crystal  symmetry  theory  result
TlCuScBr6  C2  r2SCAN+rVV10  spacing between the uppermost valence band and the next one of like spin 0.08 eV
monoclinic Tl₃Ce₂NdS₆ (thallium cerium neodymium sulfide)  No. 12  r2SCAN+rVV10  spacing between the uppermost valence band and the next one of like spin 0.00 eV; depth of the opposite-spin valence-band top below the VBM 1.03 eV
GdYZn2As2O2  P4mm  r2SCAN  spacing between the uppermost valence band and the next one of like spin 0.00 eV
monoclinic Rb₂NbI₄Br₂  No. 12  r2SCAN+rVV10  spacing between the uppermost valence band and the next one of like spin 0.69 eV
monoclinic CuPdBr₄ (copper palladium bromide)  No. 12  r2SCAN+rVV10  spacing between the uppermost valence band and the next one of like spin 0.02 eV
NaUI4Br2  C2  r2SCAN+U  spacing between the uppermost valence band and the next one of like spin 0.00 eV
scheelite-type YCrO₄  -  r2SCAN+U  spacing between the uppermost valence band and the next one of like spin 1.47 eV
12H-Na₂Ba₆Ru₂V₂O₁₇  -  r2SCAN  spacing between the uppermost valence band and the next one of like spin 0.00 eV
orthorhombic KCu(CO₃)F  No. 26  r2SCAN  spacing between the uppermost valence band and the next one of like spin 0.17 eV
monoclinic CsPd(SO₄)₂  No. 12  r2SCAN  spacing between the uppermost valence band and the next one of like spin 0.20 eV
triclinic Ni₃OF₅  No. 1  r2SCAN+U  spacing between the uppermost valence band and the next one of like spin 0.16 eV
Tl3Sc3USe8  R-3m  r2SCAN+rVV10  spacing between the uppermost valence band and the next one of like spin 0.03 eV
monoclinic PbFe₂Cl₈ (lead iron chloride)  No. 12  r2SCAN+U+rVV10  spacing between the uppermost valence band and the next one of like spin 0.00 eV
triclinic C₁₄H₁₈Cl₂CrN₂  No. 2  r2SCAN+rVV10  spacing between the uppermost valence band and the next one of like spin 0.06 eV; depth of the opposite-spin valence-band top below the VBM 1.40 eV
tetragonal Sr₅Mn₅O₁₃ (strontium manganese oxide)  No. 83  r2SCAN+U  spacing between the uppermost valence band and the next one of like spin 0.11 eV
monoclinic Cs₂RuF₈ (cesium ruthenium fluoride)  No. 12  r2SCAN  spacing between the uppermost valence band and the next one of like spin 0.17 eV; depth of the opposite-spin valence-band top below the VBM 0.20 eV
triclinic Rb₃Fe₂I₈ (rubidium iron iodide)  No. 1  r2SCAN+U+rVV10  spacing between the uppermost valence band and the next one of like spin 0.10 eV
tetragonal RbTl₂Ni₂F₇ (rubidium thallium nickel fluoride)  No. 139  r2SCAN+U  spacing between the uppermost valence band and the next one of like spin 0.00 eV
Na2YNpTe4  P2/m  r2SCAN+rVV10  spacing between the uppermost valence band and the next one of like spin 0.11 eV
rhombohedral ZnNi₂WO₆ (zinc nickel tungsten oxide)  No. 146  r2SCAN+U  spacing between the uppermost valence band and the next one of like spin 0.00 eV
trigonal PbAlPuO₆ (lead aluminum plutonium oxide)  No. 163  r2SCAN  spacing between the uppermost valence band and the next one of like spin 0.07 eV
orthorhombic Na₂AgPbF₈ (sodium silver lead fluoride)  No. 65  r2SCAN  spacing between the uppermost valence band and the next one of like spin 0.45 eV
monoclinic Ca₂PtPuO₆ (calcium platinum plutonium oxide)  No. 12  r2SCAN  spacing between the uppermost valence band and the next one of like spin 0.12 eV
orthorhombic LiMnPaS₄ (lithium manganese protactinium sulfide)  No. 74  r2SCAN  spacing between the uppermost valence band and the next one of like spin 0.00 eV
monoclinic Cs₂Gd₄Cu₄S₉ (cesium gadolinium copper sulfide)  No. 12  r2SCAN  spacing between the uppermost valence band and the next one of like spin 0.03 eV
trigonal KCdPuBr₆ (potassium cadmium plutonium bromide)  No. 163  r2SCAN+rVV10  spacing between the uppermost valence band and the next one of like spin 0.00 eV; depth of the opposite-spin valence-band top below the VBM 1.73 eV
triclinic KLiCuBr₄ (potassium lithium copper bromide)  No. 2  r2SCAN+rVV10  spacing between the uppermost valence band and the next one of like spin 0.00 eV
monoclinic Ca₂ZrVO₆ (calcium zirconium vanadium oxide)  No. 12  r2SCAN+U  spacing between the uppermost valence band and the next one of like spin 1.36 eV
orthorhombic CsNaFeO₃ (cesium sodium iron oxide)  No. 63  r2SCAN+U  spacing between the uppermost valence band and the next one of like spin 0.00 eV
orthorhombic NaScNp₂O₈ (sodium scandium neptunium oxide)  No. 65  r2SCAN  spacing between the uppermost valence band and the next one of like spin 0.00 eV
CdRuTeO6  P-31c  r2SCAN  spacing between the uppermost valence band and the next one of like spin 0.51 eV
cubic PbMnF₆ (lead manganese fluoride)  No. 225  r2SCAN+U  spacing between the uppermost valence band and the next one of like spin 0.75 eV